Simulation summary

reaction Rh(acac)(CO)2* → Rh(CO)2* + acac* on Rh(111) precovered with 1.3 acac per nm², 1.57 nm² cell, acac: acetylacetonate by rev-vdW-DF2 (remark: this method missed its lab check on clean surfaces' barriers) -> activation barrier relative to the adsorbed reactant 1.20 eV, transition-state energy referenced to the vapour-phase reactant -2.01 eV, ΔEa,app (covered − clean), with gas-phase reference states 0.31 eV
BNB* dissociation to BN* + B* at the (101̄5) surface of ruthenium by optB88-vdW//rev-vdW-DF2 (remark: the same calculation in rev-vdW-DF2 missed its lab check) -> activation barrier relative to the adsorbed reactant 1.19 eV
elementary step cyclo[CH₂CH₂CH₂CH₂CH]* → cyclo[CH₂CH₂CH₂CHCH]* + H* on the Mo(111) surface by r2SCAN+rVV10//rev-vdW-DF2 (remark: the same calculation in rev-vdW-DF2 missed its lab check) -> activation barrier relative to the adsorbed reactant 0.30 eV
the reaction TiI4* → TiI3* + I* on Si-terminated C54-TiSi2(111) precovered with 17.6 Ti per nm², 1.36 nm² cell by r2SCAN+rVV10//rev-vdW-DF2 (remark: the same calculation in rev-vdW-DF2 missed its lab check on clean surfaces' barriers; an adsorbed state may be short-lived; it may split as it lands) -> activation barrier relative to the adsorbed reactant 0.15 eV
H loss from CH₃C(CH)CH₂* to give CH₃C(CH)CH* and H* on the Si-terminated (101̄1) facet of hexagonal-phase MoSi₂ by rev-vdW-DF2 (remark: this method missed its lab check) -> activation barrier relative to the adsorbed reactant 0.60 eV
CF₂CO* fragmentation step giving CF₂* + CO* on an Ir(211) slab by rev-vdW-DF2 (remark: this method missed its lab check) -> activation barrier relative to the adsorbed reactant 0.18 eV, transition-state energy referenced to the vapour-phase reactant -3.23 eV
surface reaction CH₃CH₂CH_ads → CH₃CH₂C_ads + H_ads on NiSi(111), Ni/Si termination by r2SCAN+rVV10//rev-vdW-DF2 (remark: the same calculation in rev-vdW-DF2 missed its lab check) -> activation barrier relative to the adsorbed reactant 1.24 eV
dissociation of adsorbed B2 into 2 adsorbed B atoms on Al/Co-terminated CoAl(110) by RPBE//rev-vdW-DF2 (remark: the surface itself rearranges; the saddle has no imaginary mode on a rigid slab; the top lies below the separated reactants or products) -> activation barrier relative to the adsorbed reactant -0.09 eV
elementary step CH₃* + * → CH₂* + H* on θ-CuAl₂(001) with Al termination by r2SCAN+rVV10//rev-vdW-DF2 (remark: the same calculation in rev-vdW-DF2 missed its lab check) -> activation barrier relative to the adsorbed reactant 1.42 eV
surface reaction CCNH₂_ads → CNH₂_ads + C_ads over Co(0001) by rev-vdW-DF2 (remark: this method missed its lab check) -> activation barrier relative to the adsorbed reactant 0.93 eV
reaction Rh(Me-amd)(CO)* → Rh(CO)* + Me-amd* on Si-terminated MnP-type RhSi(011) (axes b < a < c), Me-amd: N,N'-dimethylacetamidinate by rev-vdW-DF2 (remark: this method missed its lab check) -> activation barrier relative to the adsorbed reactant 0.40 eV
CH₃C(O)₂CHC(CH₃)O* fragmentation step giving CH₃C(CH)O* + CH₃C(O)O* on an Cu(111) slab by optB88-vdW//rev-vdW-DF2 (remark: the same calculation in rev-vdW-DF2 missed its lab check) -> activation barrier relative to the adsorbed reactant 0.49 eV
Ni(C₂H₅)Cl* dissociation into NiCl* and C₂H₅* on the Al/Ni-terminated NiAl(110) surface by rev-vdW-DF2 (remark: this method missed its lab check) -> activation barrier relative to the adsorbed reactant 0.65 eV